With r2SCAN on PBEsol geometries, we obtain for randomly distributed substitutional Rh on Ti sites in TiSi₂ [Fddd] (concentration 9% on the titanium sublattice, 2.9 per 100 sites overall) a Fermi-level DOS per atom of 0.32 states/(eV atom).